DFT results

(100)-oriented Hf2PdCu2 surface in P4/mbm, 13.6 Å film; HSE06 hybrid DFT (remark: doubtful: it includes the strain energy of another functional's geometry); surface energy: 1.81 J/m²
SrLaCuSe3 in P21/m, (010) surface, 6.2 Å film; HSE06 hybrid DFT; surface energy: 0.74 J/m²
CaYSe2F in P4/nmm, (100) surface, 7.9 Å film; PET-MAD-S 1.6 (machine-learned potential); surface energy: 0.72 J/m²
(110)-oriented CsKAgSb surface in Ama2, 12.8 Å film; DFT (PBEsol); surface energy: 0.49 J/m²
CdAl4As4Se in R3m, (11-20) surface, 8.1 Å film; r2SCAN meta-GGA; surface energy: 0.71 J/m²
(001)-oriented TiSi2-type RuAl2 surface, 6.6 Å film; HSE06 hybrid DFT (remark: doubtful: it includes the strain energy of another functional's geometry); surface energy: 2.20 J/m²
(010)-oriented Y6Rh5Cu surface in Cmmm, 21.5 Å film; DFT (PBEsol); surface energy: 1.35 J/m²
(010)-oriented Pb4SnSe4Te surface in Cm, 6.5 Å film; r2SCAN meta-GGA; surface energy: 0.43 J/m²
Mn3Co5Ni2 in P4/mmm, (110) surface, 5.2 Å film; PET-OMat-S (machine-learned potential) (remark: not the ground state); surface energy: 2.27 J/m²
(11-20)-oriented Y2SnC surface in P6_3/mmc, 3.6 Å film; DFT-LDA (remark: doubtful: it includes the strain energy of another functional's geometry); surface energy: 1.12 J/m²
Nb5IrRh4 in P4/mmm, (101) surface, 11.2 Å film; HSE06 hybrid DFT (remark: doubtful: it includes the strain energy of another functional's geometry); surface energy: 2.61 J/m²
(10-10)-oriented La3Rh2CuIn3 surface in P-62m, 13.0 Å film; PET-OMAD-S (machine-learned potential); surface energy: 0.99 J/m²
(010)-oriented CuGe2As3 surface in Cc, 11.9 Å film; r2SCAN+D3(BJ)-ATM+SOC (remark: doubtful: it includes the strain energy of another functional's geometry); surface energy: 0.85 J/m²
(010)-oriented ScPdAg surface in Cmcm, 13.7 Å film; vdW-DF-cx; surface energy: 2.02 J/m²
(100)-oriented BaCaCuO3 surface in C2/m, 12.4 Å film; SevenNet-l3i5 (machine-learned potential); surface energy: 0.48 J/m²
(100)-oriented LaRhPdSbAs surface in P4/nmm, 8.9 Å film; DFT (PBEsol); surface energy: 1.16 J/m²
ScNb2Si2 in P4/mbm, (100) surface, 17.1 Å film; DFT-LDA (remark: doubtful: it includes the strain energy of another functional's geometry); surface energy: 2.85 J/m²
SrPtTeO6 in P312, (11-20) surface, 10.5 Å film; DFT-LDA (remark: doubtful: it includes the strain energy of another functional's geometry); surface energy: 1.72 J/m²
CuIn5 in I4/mcm, (100) surface, 7.0 Å film; DFT (PBEsol); surface energy: 0.58 J/m²
(100)-oriented Zr2Ag3 surface in P4/nmm, 7.0 Å film; mBEEF (remark: doubtful: it includes the strain energy of another functional's geometry); surface energy: 1.55 J/m²
Ru2O5 in C2/m, (001) surface, 9.7 Å film; DFT (PBEsol); surface energy: 0.78 J/m²
(10-10)-oriented Ni5Al surface in P-62m, 11.2 Å film; EAM (force field); surface energy: 2.13 J/m²
LaPdNiSb2 in P4/nmm, (100) surface, 6.8 Å film; PET-OMat-S (machine-learned potential); surface energy: 0.78 J/m²
(010)-oriented MgNi2As surface in Cmcm, 14.4 Å film; DFT (PBEsol); surface energy: 1.25 J/m²
RhCu4Al5 in P4/m, (101) surface, 10.9 Å film; DFT (PBEsol); surface energy: 1.67 J/m²
(11-20)-oriented ordered AlP0.4As0.4Sb0.2 surface in R3m, 8.0 Å film; SevenNet-l3i5 (machine-learned potential); surface energy: 0.65 J/m²
(100)-oriented KCdAs surface in P4/nmm, 11.3 Å film; HSE06 hybrid DFT; surface energy: 0.43 J/m²
(110)-oriented GeSiC surface in I4_1md, 3.6 Å film; r2SCAN meta-GGA; surface energy: 1.41 J/m²
(110)-oriented Mg5Ni surface in P4/mmm, 6.6 Å film; HSE06 hybrid DFT (remark: doubtful: it includes the strain energy of another functional's geometry); surface energy: 0.87 J/m²
(10-10)-oriented ScPtNiGa surface in P6_3mc, 3.6 Å film; MACE-MPA-0 (machine-learned potential); surface energy: 1.76 J/m²
(010)-oriented double perovskite La2ZnPtO6 surface, 5.7 Å film; HISS (remark: doubtful: it includes the strain energy of another functional's geometry); surface energy: 1.79 J/m²
(010)-oriented FeAuSb4 surface in P2_1/c, 6.4 Å film; MACE-MPA-0 (machine-learned potential) (remark: doubtful); surface energy: 0.45 J/m²